{"formula": "Ga3AlN2Sb2", "sg": "Cm", "xc": "DFT (PBEsol)", "remark": "doubtful", "DOS near EF (about ±0.2 eV) [states/eV per atom]": 0.150}
{"formula": "InLa2Zn3Al4", "sg": "P-4m2", "xc": "AM05", "DOS near EF (about ±0.2 eV) [states/eV per atom]": 0.285}
{"formula": "Y5SbP4", "sg": "Immm", "xc": "r2SCAN+SOC", "DOS near EF (about ±0.2 eV) [states/eV per atom]": 0.098}
{"formula": "Pt2B", "sg": "P63/mmc", "case": "+2.25% biaxial strain in the (0001) plane", "xc": "HISS+SOC", "DOS near EF (about ±0.2 eV) [states/eV per atom]": 0.427, "mean in-plane stress σ∥ (positive = tensile) [GPa]": 7.737}
{"formula": "MnCo2Zn4", "sg": "R-3m", "case": "with the lattice vectors of MnCo2Al4", "xc": "DFT (PBEsol)", "DOS near EF (about ±0.2 eV) [states/eV per atom]": 0.559, "spin polarisation near the Fermi level [%]": -0.34, "maximum spin magnetic moment on a single atom [μB]": 3.083}
{"formula": "InGa3AsBi3", "sg": "R3m", "xc": "DFT (PBEsol)", "DOS near EF (about ±0.2 eV) [states/eV per atom]": 0.136, "arithmetic mean of the Voigt and Reuss shear moduli [GPa]": 19.21, "Hill Young's modulus EH [GPa]": 50.22, "single-crystal elastic constant C11 [GPa]": 70.09, "single-crystal elastic constant C12 [GPa]": 31.03, "single-crystal elastic constant C13 [GPa]": 26.43}
{"formula": "Al2CTe", "sg": "P-4m2", "xc": "r2SCAN meta-GGA", "DOS near EF (about ±0.2 eV) [states/eV per atom]": 0.158, "avg. Fermi velocity vF [10⁵ m/s]": 3.708}
{"formula": "CaLiSb", "sg": "I4/mmm", "xc": "r2SCAN meta-GGA", "DOS near EF (about ±0.2 eV) [states/eV per atom]": 0.145}
{"formula": "TaWS2Se2", "sg": "P3m1", "case": "+3% equibiaxial strain in (0001), other strain components zero", "xc": "rVV10", "DOS near EF (about ±0.2 eV) [states/eV per atom]": 0.490, "E_strain [meV/atom]": 25.07, "mean in-plane stress σ∥ (positive = tensile) [GPa]": 6.108}
{"formula": "BaSbAs", "sg": "Amm2", "case": "at 3 GPa", "xc": "DFT-LDA", "remark": "doubtful", "DOS near EF (about ±0.2 eV) [states/eV per atom]": 0.321}
{"formula": "A15 Fe", "sg": "Pm-3n", "xc": "PBEsol+SOC", "DOS near EF (about ±0.2 eV) [states/eV per atom]": 1.165, "maximum magnitude of the site-projected orbital moment [μB]": 0.052}
{"formula": "SrPdCu2", "sg": "R-3m", "case": "with the lattice vectors of SrAgCu2", "xc": "WC", "remark": "doubtful", "DOS near EF (about ±0.2 eV) [states/eV per atom]": 0.394}
{"formula": "VPtTe4", "sg": "P-3m1", "xc": "r2SCAN+rVV10", "DOS near EF (about ±0.2 eV) [states/eV per atom]": 0.607, "spin polarisation near the Fermi level [%]": 61.09, "maximum spin magnetic moment on a single atom [μB]": 2.069}
{"formula": "ordered ScTe0.5S0.5", "sg": "R-3m", "case": "with the lattice vectors of Y2TeS", "xc": "r2SCAN+rVV10+SOC", "DOS near EF (about ±0.2 eV) [states/eV per atom]": 0.524, "avg. Fermi velocity vF [10⁵ m/s]": 2.379}
{"formula": "Ba2SrCaSb2", "sg": "P-4m2", "xc": "DFT (PBEsol)", "remark": "doubtful: the average over energy may be far from the value at the Fermi level itself, and can even change the other way", "DOS near EF (about ±0.2 eV) [states/eV per atom]": 1.634}
{"formula": "CoNi2Ga", "sg": "P4/mmm", "case": "on the lattice of PtNi2Ga", "xc": "r2SCAN meta-GGA", "DOS near EF (about ±0.2 eV) [states/eV per atom]": 0.648, "avg. Fermi velocity vF [10⁵ m/s]": 2.794, "spin polarisation near the Fermi level [%]": -51.26, "maximum spin magnetic moment on a single atom [μB]": 1.876}